We ran r²SCAN+rVV10 on a free-standing (001) film of 6 cation layers cut from tetragonal (P42/nmc) Hf0.5Zr0.5O2 (indexed on a 3.6 × 3.6 × 5.2 Å cell, Hf and Zr in alternate planes, at +1.5% biaxial strain, bare) (remark: not checked against measurements; it may have no barrier to the lower form; only metastable; the k-mesh can miss a band edge) and found that its electron affinity (from the bulk band edge, mean of both faces) is 3.42 eV.